Computed values

We ran PBE on Pd2Ni3(110) surface (I4/mmm, #139) (5.7 Å thick film) and found that its computed band-gap energy is 0.00 eV.
When RbKCl2(11-20) surface (R-3m, #166) (9.0 Å thick film) is calculated with PBEsol, the ⟨dNN⟩ is 3.063 Å, the slab thickness d between the centres of the outermost atoms is 6.725 Å and the shortest interatomic distance d_min is 3.003 Å.
When the (11-20) surface of Mg2CdZnS4 (R-3m) (9.2 Å film) is calculated with SevenNet-0 (machine-learned potential), the γ_surf is 0.63 J/m2.
We ran PBE+D4 on KTlCl2 (P-3m1, #164) (remark: doubtful: it includes the strain energy of another functional's geometry) and found that its formation energy per atom is -1.53 eV per atom.
We ran SevenNet-0 (machine-learned potential) on the Bi_Ge defect (site 1 of 2) in Ge2Sn3 (C2/m, #12) (1 out of 12) and found that its substitutional energy is -0.04 eV.
We ran PBE on a sheet of ZrSeTe (biaxially strained in-plane by -2%) and found that its a is 3.802 Å and its out-of-plane distance between the outermost atoms is 3.448 Å.
When a sheet of SnPtSeS3 is calculated with LDA, the CBM depth below vacuum is 5.00 eV.
When InGaO3 (R-3, #148) is calculated with PBE+D3(BJ), the computed lowest direct bandgap is 1.618 eV. Experiment gives InGaO3 (β-Ga2O3 type, C2/m) a band gap of 3.3 eV (approximate).
We ran SevenNet-l3i5 (machine-learned potential) on sodium metaborate (NaBO2) (P21/c, #14) and found that its K0 is 38 GPa.
When a sheet of WMoS2Se2 (Cm) (1 layer) is calculated with LDA (remark: doubtful), the CBM depth below vacuum is 3.87 eV.
When 4H-Ge (P63/mmc) (under -3% of biaxial strain in the (0001) plane) is calculated with r²SCAN+D3(BJ), the computed highest occupied to lowest unoccupied eigenvalue gap is 0.077 eV.
We ran r²SCAN+rVV10 on a sheet of MoReS2Te2 (Cm, #8) (2-layer) and found that its average DOS within approximately ±0.2 eV of the Fermi level is 0.405 states/eV per atom.